First-principles data

[optB88-vdW] CdI2-type tin diselenide: E_f = -0.35 eV/atom [expt.: formation enthalpy -124.7 kJ/mol (298 K)]
[DFT-PBEsol] rhombohedral SiGe₅N₈ [R3̄m]: E_f = -0.29 eV/atom
[SevenNet-l3i5 (machine-learned potential)] monoclinic Mn₂SiGe [P2₁]: E_f = -0.31 eV/atom
[DFT-r2SCAN] trigonal Sr₄AlIn₃Sn₄ [P3m1]: E_f = -0.60 eV/atom
[DFT-PBEsol] tetragonal Sr₂CoNiO₅ [P4/mmm] (remark: doubtful: it includes the strain energy of another functional's geometry): E_f = -1.84 eV/atom
[DFT-PBE] orthorhombic Re₂RuPtSi₂ [Pmn2₁] (remark: doubtful: it includes the strain energy of another functional's geometry): E_f = -0.21 eV/atom
[DFT-PBE] orthorhombic In₅P₂As₂Sb [Imm2]: E_f = -0.20 eV/atom
[LAK] monoclinic In₂AlPAs₂ [Cm] (remark: doubtful: it includes the strain energy of another functional's geometry): E_f = -0.47 eV/atom
[rSCAN] rhombohedral PbPTe₃ [R3̄], ultrathin sheet, 1 layer (remark: doubtful: it includes the strain energy of another functional's geometry): E_f = -0.12 eV/atom
[DFT (LDA)] orthorhombic vanadium(III) oxybromide (VOBr) [Pmmn] (remark: doubtful: it includes the strain energy of another functional's geometry): E_f = -1.92 eV/atom
[DFT-PBEsol] orthorhombic Ti₂SiGeO₈ [Immm]: E_f = -2.66 eV/atom
[SevenNet-0 (machine-learned potential)] geikielite (magnesium titanate) [R3̄]: E_f = -3.00 eV/atom [expt.: formation enthalpy -1576.2 kJ/mol]
[PBE+D3] rhombohedral In₃GaP₄ [R3m] (remark: doubtful: it includes the strain energy of another functional's geometry): E_f = -0.26 eV/atom
[PET-OMAD-S (machine-learned potential)] Be2Pb2AsP3 [R3m]: E_f = 0.10 eV/atom
[DFT-PBEsol] alpha-lithium antimonide: E_f = -0.64 eV/atom
[PET-OMat-S (machine-learned potential)] tetragonal Pd₅Pt₇Zn₂Al₂ [I4̄2m]: E_f = -0.50 eV/atom
[DFT-PBE] tetragonal Fe₃Co₅Pt₂ [P4/mmm]: E_f = -0.06 eV/atom
[DFT-PBE] orthorhombic B₄AlSb₃As₂ [Imm2]: E_f = 0.25 eV/atom
[PET-OMat-S+D3(BJ) (machine-learned potential)] trigonal AlGa₃Te₂Se₂ [P3m1]: E_f = -0.43 eV/atom
[DFT-PBEsol] CsCl-type GdZn: E_f = -0.35 eV/atom
[MACE-MPA-0 (machine-learned potential)] RuNiCu [I4mm]: E_f = 0.16 eV/atom
[PET-MAD-S 1.6 (machine-learned potential)] monoclinic MgCd₂TeS₂ [Cc]: E_f = -0.97 eV/atom
[DFT-PBE] cubic SnSi₇ [P4̄3m]: E_f = 0.08 eV/atom
[optB86b-vdW] Si4Ge3Sn [Pm] (remark: doubtful: it includes the strain energy of another functional's geometry): E_f = 0.09 eV/atom